Crystal & Space group & System & Theory & Remark & Result \\
\hline
amorphous Ga-Zn-O with Ga:Zn = 1:2 & - & O atom (neighbours Ga at 1.83 Å (which has 4 O), Ga at 1.83 Å (4 O), Zn at 2.00 Å (5 O)), quenched sample no. 4, free of defects, convolved with a 1 eV broadening function, energies calibrated on the observed peak of ZnO & LAK with a full core hole on r2SCAN geometries & such values missed their lab check; a learned potential made the glass & onset of the O K-edge absorption (where the cross-section reaches 0.25 Mb) 532.63 eV; centroid of the O K-edge absorption (over 528 to 548 eV) 538.71 eV; peak energy of the O K-edge absorption (1st of 3 peaks) 535.9 eV; peak energy of the O K-edge absorption (2nd of 3 peaks) 539.8 eV; peak energy of the O K-edge absorption (3rd of 3 peaks) 542.5 eV \\
baddeleyite (zirconium(IV) oxide) & - & Ti_Zr–La_Zr pair, charge -2, spin 1/2, about C1 symmetry, nucleus: Zr with 7 O at 2.06 to 2.23 Å, 3.27 Å from the atom with the most spin & r2SCAN on HSE06 geometries & hardly checked against measurements for such a metal; the isotropic part is numerically unsure by about 3 MHz; the isotropic part lacks core polarization; in a test radical the isotropic part was over 25% off the all-electron value & isotropic ⁹¹Zr hyperfine coupling a -2.40 MHz \\
yttrium diffusion along the (10-11)[1-210] symmetric tilt grain boundary in hexagonal close-packed ruthenium & - & - & PBEsol & the same calculation in r2SCAN missed its lab check & segregation energy from its most stable site in bulk Ru (negative if bound) -0.79 eV \\
clean (10-10) facet of AlN & - & ordered monolayer of the carboxylic acid C13H23F3O2 (R-COOH → RCOO* + H*, R = 12,12,12-trifluorododecyl, H* on a surface anion), packing density 4.32 molecules/nm², 2 per supercell & rev-vdW-DF2 & this kind of calculation missed its lab check & monolayer thickness (from the uncoated surface's top atom to the molecules', not counting H) 15.6 Å \\
tetragonal SrTiO3 & I4/mcm & Co on Ti's site, charge 0, spin 1/2, about C1 symmetry, nucleus: Ti with 6 O at 1.89 to 2.04 Å, 3.89 Å from the atom with the most spin & DD-PBE0 on HSE06 geometries & hardly checked against measurements for such a metal; some of the distortion may be the host's own & isotropic ⁴⁷Ti hyperfine coupling a 1.21 MHz; axial ⁴⁷Ti hyperfine coupling b (A∥ = a + 2b) 0.29 MHz \\
beta-trisilicon tetranitride & - & point defect Re_Si, charge +1, spin 1, about Cs symmetry, nucleus: Si with 4 N at 1.72 to 1.74 Å, 3.09 Å from the atom with the most spin, mean of 2 alike & HSE06 & the isotropic part lacks core polarization & isotropic ²⁹Si hyperfine coupling a -11.0 MHz; axial ²⁹Si hyperfine coupling b (A∥ = a + 2b) -0.86 MHz \\
α-Al2O3 (0001) (hydroxylated, bridging OH: 15.3 nm⁻²) & - & Si atom (in C4H10O2Si; bonded to 2 O, and to 2 O of the surface) of the adsorbed product of the step O-H* + O-Si(OEt)3* → (O)2Si(OEt)2* + EtOH (earlier: Si(OEt)4 binds at O-H and loses OEt as EtOH), θ = 0.73 nm⁻² & PBEsol ΔSCF on r2SCAN+rVV10 geometries & not checked against measurements; the product may have lower forms & core-level Si 2p3/2 binding-energy shift (relative to Si bonded to 4 O in gaseous Si(OEt)4) -1.11 eV \\
2-atom Nb cluster on Si(100)-(2×1):H with one H on each dimer atom & - & best structure found, including reacted configurations & HSE06+D3(BJ)//r2SCAN+rVV10 & the same calculation in r2SCAN+rVV10 missed its lab check; an atom lies within the surface; the lowest form lies wholly beneath the top layer; it reacts with the surface, and a lower structure may well be missing & binding energy per atom against isolated adatoms (positive if bound) 0.57 eV; binding energy per atom against free atoms (positive if bound) 4.88 eV \\
a-In–Ga–Zn–O with cation ratio In:Ga:Zn = 1:4:1 & - & In atom (bonded to 5 O; 3.03 Å from the defect) at interstitial H (charge +1; as a hydroxyl; nearest metals Ga at 2.5 Å, Ga at 2.5 Å, Ga at 2.8 Å, Ga at 2.8 Å and In at 3.0 Å) & HSE06 on r2SCAN geometries & such values missed their lab check, which had only other elements; a learned potential made the glass & quadrupole coupling C_Q of ¹¹⁵In 329 MHz \\
reaction Ni(CH2CHCH2)(Cp)* → Ni(CH2CHCH2)* + (Cp)* on Ni/Si-terminated NiSi(111) precovered with 2.6 H per nm² & - & 1.16 nm² surface supercell & harmonic transition-state theory on RPBE//rev-vdW-DF2 & the layer rearranges into a higher form than its reference, and a lower one may exist; the barrier may be too high, as the path starts above the reactants' lowest state; DFT didn't follow the whole path; may be too fast, as any rise to the separated fragments isn't counted; the reactant is unbound in this method, so this means little & log10 of the forward rate constant in s⁻¹ (200 °C) 5.9; log10 of the forward rate constant in s⁻¹ (300 °C) 7.2; log10 of the forward rate constant in s⁻¹ (400 °C) 8.1 \\
SiHCl2–H bond-breaking step SiH2Cl2* → SiHCl2* + H* on Si-terminated NbSi2(10-12) with 3.9 N(CH3)2 nm⁻² preadsorbed & - & 1.53 nm² surface supercell & harmonic transition-state theory on rev-vdW-DF2 & this method missed its lab check on clean surfaces' barriers; the surface itself rearranges; the layer rearranges into a higher form than its reference, and a lower one may exist; getting through the layer probably has a higher barrier & log10 of the backward rate constant in s⁻¹ (300 °C, per site at unit coverages) 10.7; log10 of the reaction probability per collision from the gas (300 °C, if the layer doesn't block it) -2.2 \\
bare CaO(100) & - & reaction Ca* + Ga(CH3)3(g) → [1 Ga in Ca's place, with 1 CH3 adsorbed]* + Ca(CH3)2(g) at a top Ca atom (originally bonded to 5 O), 1.37 nm² cell & ωB97M-V//r2SCAN+rVV10 & not checked against measurements & reaction energy of the conversion 4.26 eV \\
B1 magnesium monoxide & - & point defect As_O, charge state +1, 2 unpaired electrons & r2SCAN + T-matrix & not checked against measurements; the defect's scattering is probably a little low; a charged defect's resonance can depend on the cell's size; leaves out scattering by the defect's spin or reorientation & lowest resonant phonon-scattering frequency (sharp or broad, from the scattering phase shifts) 3.9 THz \\
a 6-atom In cluster on W(110), with half a layer of O in threefold hollows (2×1) & - & unreacted with the surface & PBEsol & the same calculation in r2SCAN+rVV10 missed its lab check; a larger cell may hold a lower, longer shape; the flat form isn't level & energy of the heaped or upright form less the flat-lying form 0.30 eV \\
sulfur ingress at the (110) face of tantalum & - & θ_S = 1.6 atoms/nm², lowest surface minimum → lowest subsurface minimum ≤ 2.15 Å deep & BEEF-vdW + harmonic transition-state theory on rescaled rev-vdW-DF2 geometries and vibrations & not checked against measurements; the saddle leads to a state with a displaced host atom & log10 of the rate constant in s⁻¹ (200 °C) -24.7; log10 of the rate constant in s⁻¹ (300 °C) -18.2; log10 of the rate constant in s⁻¹ (400 °C) -13.7 \\
N-doped tetragonal (P42/nmc) ZrO2 with N on 3.12% of anion sites and charge-compensating O vacancies on 1.56% of O sites & - & sharing the in-plane lattice of the polar phase's (111) film at -2% biaxial strain, in the orientation where its own energy is lowest, Zr32O61N2 computational cell & HSE06 on r2SCAN+rVV10 geometries & not checked against measurements & highest filled level relative to the polar Pca21 film's (aligned at the anions) 0.26 eV; lowest empty level relative to the polar Pca21 film's (aligned at the anions) 0.48 eV \\
hafnium metal & P6_3/mmc & Pt in solid solution & optB86b-vdW on r2SCAN geometries & the same calculation in r2SCAN missed its lab check on differences between solutes & equilibrium activation energy of diffusion by vacancies, from its most stable site 3.04 eV \\
zirconium & P6_3/mmc & lithium diffusing interstitially & optB86b-vdW on r2SCAN geometries & the same calculation in r2SCAN missed its lab check & energy of the highest saddle above the substitutional guest 1.80 eV \\
Mg at the Σ9 (114)[1-10] symmetric tilt grain boundary in fcc Rh & - & 0.82 solute atoms per nm² & PBEsol & the same calculation in r2SCAN missed its lab check & segregation energy from its most stable site in bulk Rh (negative if bound) (most stable site) -0.70 eV \\
substitutional F on the O site in amorphous Ga-Zn-O (Ga:Zn = 1:5) & - & in place of an O atom that had two Ga neighbors at 1.80 and 1.82 Å and one Zn neighbor at 1.96 Å & HSE06 & a learned potential made the glass; not checked against measurements; one site in one model; includes a lasting rearrangement of the glass & reaction energy of filling the O vacancy (negative if favourable) (from ½F2, charge 0 when empty and +1 when filled, Fermi level at the conduction band minimum) -4.40 eV; reaction energy of filling the O vacancy (negative if favourable) (from ½F2, charge +2 when empty and +1 when filled, Fermi level at the conduction band minimum) -6.03 eV \\
cubic diamond (carbon) & - & point defect W_C, charge 0, spin 1, about Td symmetry, nucleus: C with 4 C at 1.53 to 1.55 Å, 4.38 Å from the atom with the most spin, mean of 12 alike & PBEsol on HSE06 geometries & - & isotropic ¹³C hyperfine coupling a 1.46 MHz; axial ¹³C hyperfine coupling b (A∥ = a + 2b) 0.22 MHz; net spin on the atom (in its Voronoi cell) 0.001 electrons \\
bare Al(111) surface & - & band of the Al-C stretch of C bonded to Al and O (one mode per cell) at the reacting site after the step Ru(dmbd)(CO)3 → Ru(dmbd)(CO)2* + CO* (dmbd = 2,3-dimethylbutadiene), 1.1 nm² supercell & r2SCAN+rVV10 & not checked against measurements; the product may have lower forms & infrared intensity (per cell, field normal to the surface) 0.1 km/mol \\
amorphous SiO2 with one OH group to six Si (modelled as Si36O75H6) & - & reaction Si-O + H2S → Si-SH + H-O of one molecule with one Si-O bond, at one 1.61 Å bond picked as typical, with the attacked Si bonded to 4 O, and the leaving O to 2 Si at an angle of 156° to the bond & r2SCAN+rVV10 & this method missed its lab check on reaction energies; the glass is a bond-switching model & reaction energy (from the free gas and the empty glass, negative if favourable) 1.22 eV \\
amorphous In-Zn-O with In:Zn = 5:1 & - & O atom (bonded to 1 In and 3 Zn; 3.18 Å from the defect) at an O vacancy (charge 0; the missing O was bonded to 2 In and 1 Zn; nearest metals Zn at 1.7 Å, In at 2.1 Å, In at 2.5 Å, Zn at 2.7 Å and In at 3.0 Å) & HSE06 on r2SCAN geometries & such values missed their lab check; a learned potential made the glass; it may ionize in a larger cell & quadrupole coupling C_Q of ¹⁷O 1.10 MHz \\